Simulation summary

When MgSe (zinc blende, F-43m) is measured, the band gap is 4.05 eV (300 K). According to r2SCAN meta-GGA, rock-salt MgSe (No. 225) has a calculated band gap of 2.45 eV.
When BaTiO3 (P4mm) is measured, the band gap is 3.3 eV (n-type). According to HSE06 hybrid DFT, BaTiO3 (Amm2) (+0.75% biaxial strain in the (010) plane) has a calculated band gap of 3.46 eV.
At the r2SCAN meta-GGA level, TaTi2SnSe8 (P2/m) (at 1 GPa) shows a calculated band gap of 0.00 eV.
At the DFT-LDA level, Pt2NiCu3 (P-3m1) (+2% biaxial strain in the (0001) plane) shows a calculated band gap of 0.00 eV.
At the PBE+D3(BJ) level, CuBiSbCl (P3m1) (at 0.5 GPa) shows a calculated band gap of 0.41 eV.
At the DFT-LDA level, MoReS2Se2 (Cm) shows a calculated band gap of 0.00 eV.
At the HSEsol level, ordered CdS0.5Se0.5 (No. 123) (uniaxially strained by -0.8% along [001]) shows a calculated band gap of 0.37 eV.
According to HSE06@PBE, HfSnO4 (No. 123) has a calculated band gap of 2.37 eV.
As measured, LiGaTe2 (chalcopyrite, I-42d) has a band gap of 2.31 eV. According to SCAN, LiGaTe2 (No. 166) has a calculated band gap of 0.00 eV.
According to DFT (PBEsol), WMoO6 (P4212) has a calculated band gap of 0.46 eV.
According to DFT (PBE), ordered Sn0.125Si0.875 (No. 115) has a calculated band gap of 0.29 eV.
According to PBE0, In2Al2PBi3 (Pmm2) (+1.5% shear strain between [001] and [100]) has a calculated band gap of 0.00 eV.
Measurements on SnAu (B8_1, P63/mmc) find a band gap of 0 eV (a metal, no gap). According to r2SCAN+SOC, SnAu (No. 194) has a calculated band gap of 0.00 eV.
At the r2SCAN meta-GGA level, TiPBr (P3m1) (-1.5% biaxial strain in the (0001) plane) shows a calculated band gap of 1.20 eV.
According to DFT-LDA, Li2N2S3O3 (No. 5) (uniaxial [100] strain of +2%, laterally clamped) has a calculated band gap of 0.42 eV.
At the DFT (PBEsol) level, Co4C2AsCl (No. 187) (external pressure of 2 GPa) shows a calculated band gap of 0.00 eV.
At the GLLB-SC level, LiBaGaP2 (No. 119) (uniaxially strained by +1% along [001]) shows a calculated band gap of 1.52 eV.
According to PBEsol0, ordered Sn0.5Ge0.5S0.25Se0.75 (No. 6) (under biaxial strain of -2% in the (001) plane) has a calculated band gap of 1.32 eV.
According to PBE0@PBE, In2AlP2Sb (Imm2) (+2% uniaxial strain along [001]) has a calculated band gap of 1.51 eV.
According to DFT-LDA, NbMoAl10 (No. 148) (uniaxially strained by -3% along [0001]) has a calculated band gap of 0.00 eV.
At the HSE06@PBE level, ordered W0.25Mo0.75O3 (No. 6) shows a calculated band gap of 3.01 eV.
At the optB88-vdW level, ordered W0.5Mo0.5Al5 (No. 149) (uniaxially strained by +1.5% along [1-100]) shows a calculated band gap of 0.00 eV.
According to BLYP, CaTiO2Te (No. 156) has a calculated band gap of 0.00 eV.
According to DFT (PBEsol), KBiSn2O6 (No. 123) has a calculated band gap of 1.58 eV.